DFT results

Within r2SCAN+SOC, ordered YSc$_{0.5}$In$_{0.5}$N$_2$ in R$\bar{3}$m is found to have a CBM effective mass of 0.42 m_e.
La$_2$Y$_2$Sc$_3$AlO$_{12}$ in P$\bar{4}$ was studied in GGA-PBEsol, where its CBM effective mass equals 0.89 m_e.
Li$_3$NbTe$_3$S in R3m was studied in GGA-PBE, where its CBM effective mass equals 1.30 m_e.
Within GGA-PBE, Cd6Zn3HgSe2Te8 in C2 (remark: doubtful: it relaxed to a cell whose proportions differ from the given one's by over 8%) is found to have a CBM effective mass of 0.04 m_e.
Within GGA-PBEsol, AlB$_2$P$_3$ in I$\bar{4}$m2 is found to have a CBM effective mass of 0.34 m_e.
An isolated sheet of HfSnSe$_4$ in C2/m (1 layer) was studied in GLLB-SC, where its CBM effective mass equals 0.52 m_e.
ordered Ga$_{0.2}$Al$_{0.8}$P in Imm2 was studied in GGA-PBE (remark: doubtful), where its CBM effective mass equals 0.34 m_e.
ordered Na$_{1.5}$Li$_{0.5}$CO$_3$ in Cm was studied in GGA-PBEsol, where its CBM effective mass equals 0.67 m_e.